First-principles data

Q: What does B3LYP-D4/C-PCM give for the second intermediate in the aqueous cleavage of the Si-Ge bond of SiH(GeH3)(OH)-GeH3 (a cluster model of SiGe) by OH⁻ (3 further explicit waters, etchant at 1 mol/L, associative path; at this point: with the bond broken and a new group on the center)?
A: The Si-Ge bond distance (bond to the leaving group) is 4.141 Å.